First-principles data

SiMe3(NMe2) adsorbed on bare θ-TaN(0001), ending in Ta (coverage 1.12 × 10¹⁴ cm⁻², molecular state) was studied in r²SCAN+rVV10 (remark: the surface is metastable, as it has a lower form; at best metastable, as a reacted form is lower in r2SCAN+rVV10), where its d_min(C_ads-Ta_surf) equals 2.75 Å, its d_min(N_ads-Ta_surf) equals 2.45 Å, its d_min(H_ads-Ta_surf) equals 2.23 Å, its largest-magnitude change in Si-N bond length on adsorption (signed) equals 0.094 Å, its largest-magnitude change in C-N bond length on adsorption (signed) equals 0.038 Å and its largest-magnitude change in C-H bond length on adsorption (signed) equals 0.028 Å.